* α-Al2O3 (space group R-3c), C on Al's site, charge -1, atom: Al with 6 O at 1.87 to 2.18 Å and 1 C at 2.10 Å, 2.1 Å from the defect: r2SCAN ΔSCF (remark: such values missed their lab check, which had only other elements) ΔBE(Al 2p) vs. defect-free bulk -0.41 eV, initial-state component of the aluminum 2p XPS chemical shift, referenced to the defect-free host -0.25 eV, final-state contribution to the Al 2p core-level shift relative to the perfect crystal -0.16 eV
* a-Al2O3-coated a-In3GaZn2O8, Al atom (bonded to 4 O at 1.74 to 1.82 Å; 4.8 Å from the defect's centre; 0.3 Å into the amorphous In3GaZn2O8 from the interface) at an O vacancy with added NH (charge +3; spin moment 1 μB; 1.0 Å into the amorphous In3GaZn2O8 from the interface) in a stack: PBEsol ΔSCF on HSE06 geometries (remark: atoms' shifts narrowly missed their lab check; one small model of the interface; the mean of any spin-split line; includes a wider rearrangement of the stack; atoms move off their sites; the frozen core made Al's shifts 12% off in test molecules; includes this model's interface dipole) Al 2p BE shift (reference: mean peak position inside the amorphous Al2O3, defect absent) 0.09 eV
* amorphous HfO2 on amorphous Al2O3, Al atom (bonded to 5 O at 1.81 to 1.98 Å; 5.6 Å into the amorphous Al2O3 from the interface) in a stack: r2SCAN ΔSCF on HSE06 geometries (remark: atoms' shifts narrowly missed their lab check; one small model of the interface; the frozen core made Al's shifts 12% off in test molecules) Al 2p core-level shift with respect to the mean binding energy in the a-Al2O3 interior -0.12 eV
* monoclinic InGaZnO4 (IGZO) (space group P2/m, no. 10), defect pair of an Al-for-Zn substitution and F in an interstitial position, Ga and Zn ordered in rows, charge 0, atom: Al with 5 O at 1.79 to 2.15 Å and 1 F at 1.83 Å, part of the defect: HSE06 ΔSCF on r2SCAN geometries (remark: such values missed their lab check, which had only other elements) Al 2p binding energy minus that of aluminum substituting for gallium in charge state 0 -0.15 eV
* silicon-I, Al in an interstitial position, charge +1, atom: Al with 10 Si at 2.48 to 2.77 Å, part of the defect: HSE06 ΔSCF on r2SCAN geometries (remark: such values missed their lab check, which had only other elements; one k-point can split like atoms by about 0.3 eV) Al 2p binding energy minus that of aluminum substituting for silicon in charge state -1 2.10 eV
* a-Al2O3-coated a-InGaZn4O7, Al atom (bonded to 6 O at 1.81 to 2.02 Å; 2.1 Å into the amorphous Al2O3 from the interface) in a stack: PBEsol ΔSCF on HSE06 geometries (remark: atoms' shifts narrowly missed their lab check; one small model of the interface; the frozen core made Al's shifts 12% off in test molecules) Al 2p core-level shift with respect to the mean binding energy in the a-Al2O3 interior -0.45 eV, initial-state Al 2p core-level shift with respect to the average line position inside the a-Al2O3 -0.28 eV, ΔBE(Al 2p) from final-state screening (vs. a-Al2O3 interior average) -0.17 eV
* rhombohedral lanthanum aluminate (space group R-3c, no. 167), defect pair of a vacancy on the La sublattice and H in an interstitial position, charge -2, atom: Al with 6 O at 1.87 to 1.94 Å, 3.2 Å from the defect: PBEsol ΔSCF on r2SCAN geometries (remark: such values missed their lab check, which had only other elements) ΔBE(Al 2p) vs. defect-free bulk -0.21 eV
* amorphous Al2O3 between TiN(001) electrodes with 5.2 more O per nm², Al atom (bonded to 5 O at 1.75 to 1.99 Å; 4.0 Å into the amorphous Al2O3 from the electrode's outer plane) in a stack: r2SCAN ΔSCF (remark: atoms' shifts narrowly missed their lab check; one small model of the interface; the stack has a lower, rebuilt form; the shift's zero is unsure by a few tenths of an eV; the frozen core made Al's shifts 12% off in test molecules) E_B − ⟨E_B⟩ for Al 2p (average taken in amorphous Al2O3, 3–5.5 Å from the metal) -0.31 eV
* Al2O3-covered Si(001), Al atom (bonded to 4 O at 1.80 to 1.89 Å; 5.8 Å into the amorphous Al2O3 from the interface) in a stack: r2SCAN ΔSCF on HSE06 geometries (remark: atoms' shifts narrowly missed their lab check; one small model of the interface; the frozen core made Al's shifts 12% off in test molecules) Al 2p core-level shift with respect to the mean binding energy in the a-Al2O3 interior 0.67 eV
* (001)-oriented monoclinic HfO2 between (001)-oriented Ti3AlC electrodes, Al atom (bonded to 8 Ti at 2.66 to 2.78 Å and 1 La at 3.31 Å; bonded to the added La; 0.4 Å into the electrode from the electrode's outer plane) at La on Hf's site (2.8 Å into the monoclinic HfO2(001) from the electrode's outer plane) in a stack: r2SCAN ΔSCF (remark: atoms' shifts narrowly missed their lab check; one small model of the interface; the stack's own moments are left out; the frozen core made Al's shifts 12% off in test molecules) Al 2p XPS chemical shift from the mean line of the electrode interior in the defect-free stack -0.66 eV
* zinc-blende AlAs (space group F-43m), vacancy of As, charge +3, atom: Al with 3 As at 2.39 Å, 3.1 Å from the defect: HSE06 ΔSCF on r2SCAN geometries (remark: such values missed their lab check, which had only other elements) ΔBE(Al 2p) vs. defect-free bulk 1.51 eV
* SiO2 on polar-face Al0.25Ga0.75N, Al atom (bonded to 3 N at 1.81 to 1.83 Å; 1.1 Å into the Al0.25Ga0.75N from the interface at the metal face (0001) of Al0.25Ga0.75N) in a stack: HSE06 ΔSCF (remark: atoms' shifts narrowly missed their lab check; one small model of the interface; the frozen core made Al's shifts 12% off in test molecules) Al 2p core-electron binding energy shift (ΔCEBE), with the Al0.25Ga0.75N interior average set to zero 0.67 eV
* w-aluminum nitride, N self-interstitial, charge +3, atom: Al with 5 N at 1.84 to 2.32 Å and 3 Al at 2.59 to 2.60 Å, 2.3 Å from the defect: PBEsol ΔSCF on r2SCAN geometries (remark: such values missed their lab check, which had only other elements) ΔBE(Al 2p) vs. defect-free bulk 1.69 eV
* Al0.25Ga0.75N grown pseudomorphically on GaN(0001), Al atom (bonded to 4 N at 1.89 to 1.91 Å; 3.4 Å from the defect's centre; 4.2 Å into the Al0.25Ga0.75N from the interface at the Ga face (0001) of GaN) at interstitial H (charge +1; 5.4 Å into the Al0.25Ga0.75N from the interface at the Ga face (0001) of GaN) in a stack: r2SCAN ΔSCF on HSE06 geometries (remark: atoms' shifts narrowly missed their lab check; one small model of the interface; the alloy is an ordered stand-in; the frozen core made Al's shifts 12% off in test molecules) ΔBE (Al 2p, same atom, with defect minus without) 0.36 eV
* Al0.25Ga0.75N(0001) with an overlayer of Al2O3, Al atom (bonded to 3 O at 1.75 to 1.85 Å and 1 N at 1.88 Å; 3.6 Å from the defect's centre; 0.8 Å into the amorphous Al2O3 from the interface at the N face (000-1) of Al0.25Ga0.75N) at an O vacancy (charge 0; 2.9 Å into the amorphous Al2O3 from the interface at the N face (000-1) of Al0.25Ga0.75N) in a stack: r2SCAN ΔSCF on HSE06 geometries (remark: atoms' shifts narrowly missed their lab check; one small model of the interface; the glass has partly ordered; the frozen core made Al's shifts 12% off in test molecules; includes this model's interface dipole) ΔBE(Al 2p) vs. the interior average of defect-free Al0.25Ga0.75N 1.04 eV
* monoclinic HfZrO4 (HZO) (space group Pc, no. 7), defect pair of an Al-for-Zr substitution and a Si-for-Hf substitution, polar orthorhombic phase, Hf and Zr in alternate (001) planes, charge -1, atom: Al with 6 O at 1.90 to 2.10 Å, part of the defect: PBEsol ΔSCF on r2SCAN geometries (remark: such values missed their lab check, which had only other elements) Al 2p binding energy minus that of aluminum substituting for hafnium in charge state -1 -0.16 eV